First-principles data

Compound & Case & Method & Remark & BE(Ga 2p3/2) relative to E$_{vac}$ of the surface prior to adsorption (single-line experimental calibration) [eV] \\
\hline
hydroxyl-covered β-Ga$_{2}$O$_{3}$(010) slab with 5.8 terminal and 5.8 bridging OH per nm² of surface & Ga atom (in C2H5Ga; bonded to C, and to 4 O of the surface) of the adsorbed product of the step O-H* + O-GaEt2* → (O)2GaEt* + C2H6 (earlier: GaEt3 binds at O-H and loses Et as C2H6), coverage 0.73 per nm² & HSE06 ΔSCF on r2SCAN+rVV10 geometries & its lab check passed, but had no case like this; its calibration, in a metal, may not carry over; the product may have lower forms & 1122.19 \\